{"formula": "BaKBO₃", "sg": "C2/m, No. 12", "xc": "DD-r²SCANH+SOC", "calculated min. direct gap [eV]": 7.018}
{"formula": "K₂CsOI", "sg": "P4/mmm, No. 123", "xc": "r²SCAN+D4", "heat of formation [eV per atom]": -1.45}
{"formula": "SnFeMn₂", "sg": "F4̄3m, No. 216", "xc": "HSE03", "minimum optical phonon frequency ω_min at the Γ point (imaginary modes negative) [cm-1]": 121.5}
{"formula": "Sn₄Cu₂In", "sg": "R3̄m, No. 166", "case": "+2% biaxial strain in the (11-20) plane, other dimensions held", "xc": "r²SCAN", "D(E) averaged from about 0.2 eV below to about 0.2 eV above EF [states/eV per atom]": 0.382, "elastic strain energy [meV atom⁻¹]": 7.170, "mean in-plane stress (negative in compression) [GPa]": 2.389}
{"formula": "ordered Sc₃Si₀.₅Ge₀.₅C", "sg": "Fm3̄m, No. 225", "case": "+1.6% biaxial strain in the (001) plane, other dimensions held", "xc": "GGA-PBEsol", "D(E) averaged from about 0.2 eV below to about 0.2 eV above EF [states/eV per atom]": 0.477, "elastic strain energy [meV atom⁻¹]": 7.913, "mean in-plane stress (negative in compression) [GPa]": 4.481}
{"formula": "CdHgZn2Se4", "sg": "P-42m", "xc": "r²SCAN", "density [g/cm3]": 6.118, "⟨dNN⟩ [Å]": 2.517, "a-axis lattice constant [Å]": 5.869, "lattice parameter c [Å]": 5.985, "mean distance d_avg of the 4 nearest atoms from the Se site [Å]": 2.561}
{"formula": "Al₂RuTi", "sg": "P4/mmm, No. 123", "xc": "GGA-PBEsol", "remark": "without LO-TO splitting", "highest phonon wavenumber at q = 0 (without LO–TO splitting) [cm-1]": 357}
{"formula": "In2B3P4As", "sg": "R3m", "xc": "vdW-DF-C09", "D(E) averaged from about 0.2 eV below to about 0.2 eV above EF [states/eV per atom]": 0.116}
{"formula": "MgSrBa₂", "sg": "P4/mmm, No. 123", "xc": "r²SCAN", "heat of formation [eV per atom]": -0.03}
{"formula": "BiAuCa₂", "sg": "Fm3̄m, No. 225", "xc": "GGA-PBEsol", "minimum optical phonon frequency ω_min at the Γ point (imaginary modes negative) [cm-1]": 35.17}
{"formula": "Cu₃CsSSe", "sg": "P3m1, No. 156", "xc": "r²SCAN", "remark": "without LO-TO splitting", "highest phonon wavenumber at q = 0 (without LO–TO splitting) [cm-1]": 406}
{"formula": "Zr₃Cd₂O₈", "sg": "C2/m, No. 12", "case": "-2.4% uniaxial strain along [001], other dimensions held", "xc": "HSE06", "calculated Eg [eV]": 4.98}